Simulation summary

Fe2Rh(010) surface (#63) was studied in r2SCAN, where its adsorption energy of H by r2SCAN equals -0.56 eV, its adsorption energy of S by r2SCAN equals -2.00 eV and its adsorption energy of H less that of S by r2SCAN equals 1.43 eV.
Within HSE06, olivine-type NaErGeO4 (remark: 4f levels left out) is found to have a calculated band gap of 5.52 eV.
Within DD-r2SCANH with spin-orbit coupling, AgAlTeSe (#9) is found to have an excess of the least direct gap over the band gap by DD-r2SCANH of 0.00 eV.
Within HSE06, InGa2AlO6 (Cm) is found to have a calculated least direct gap of 4.17 eV, a calculated band gap with spin-orbit coupling of 4.07 eV, a density of 5.67 g/cm³ and an energy above competing phases of 47 meV/atom.
Within r2SCAN+rVV10, Zr10Sn3Bi3 (#189) is found to have a volume of 23.0 Å³ per atom.
Within r2SCAN, H at an interstitial site (H_i) in Sc4C3 (#220) (remark: may include the filling of a band) is found to have a binding energy of one added H atom of -0.91 eV.
Sn at infinite dilution in Hf2Zr2N3 (#12) was studied in r2SCAN, where its heat of solution of Sn equals 4.00 eV, its heat of solution of Sn at saturation equals 5.38 eV and its change of volume by one atom of Sn equals 5.3 Å³.
Within r2SCAN+rVV10, Tb3Se2 (#166) is found to have a volume of 26.4 Å³ per atom.
Within HSE06, Pb2Ti3O8 (#12) is found to have a calculated least direct gap of 3.00 eV and a calculated band gap with spin-orbit coupling of 2.72 eV.
NiVTe2 (Pmna) was studied in a learned potential, on slabs that it relaxed and DFT didn't, where its mean surface energy of the equilibrium shape, from slabs that a learned potential relaxed and DFT didn't equals 0.46 J/m², its share of the equilibrium shape on its main form of face, from slabs that a learned potential relaxed and DFT didn't equals 62.8 %, its flatness of the equilibrium shape, from slabs that a learned potential relaxed and DFT didn't equals 3.91, its elongation of the equilibrium shape, from slabs that a learned potential relaxed and DFT didn't equals 1.07 and its sphericity of the equilibrium shape, from slabs that a learned potential relaxed and DFT didn't equals 0.69.
W2C (Pbcn) was studied in r2SCAN, where its net magnetic moment equals 0.00 μB per atom.
Cu13Si2 (Cmcm) was studied in r2SCAN, where its formation energy equals -0.04 eV per atom.
Within r2SCAN, CaHgCd2 (#63) is found to have a density of 7.91 g/cm³, an energy above competing phases of 7 meV/atom, a cohesive energy of 1.54 eV/atom and a states at Fermi level of 0.42 per eV per atom.
Hf2Mn3Ir (#166) was studied in r2SCAN, where its volume equals 15.9 Å³ per atom.
delafossite LaCuO2 (#166) was studied in r2SCAN+rVV10, where its depth of the self-trapped hole's level equals 0.97 eV and its hole self-trapping energy equals 0.40 eV.
Within r2SCAN, SrMg8Zn4(110) surface (#139) is found to have a surface energy of 0.88 J/m².